Computed values

Formula, Case, Theory, Remark, Change in the site-averaged binding-energy spacing ΔE_B(O 1s − In 3d) on going from crystalline In₂O₃ to the sample [eV], Change in mean [BE(O 1s) − BE(Ga 2p)] vs. crystalline β-Ga₂O₃ [eV], Change in the site-averaged binding-energy spacing ΔE_B(O 1s − Zn 2p) on going from crystalline ZnO to the sample [eV]
amorphous 3:1:2 indium-gallium-zinc oxide, "undefected host, quenched structure no. 3", LAK ΔSCF on r²SCAN geometries, such values missed their lab check; a learned potential made the glass, 0.06, -0.37, -0.46
amorphous In-Ga-Zn oxide (In:Ga:Zn = 5:1:3), "defect-free, quenched sample 1", HSE06 ΔSCF on r²SCAN geometries, such values missed their lab check; a learned potential made the glass, -0.09, -0.62, -0.51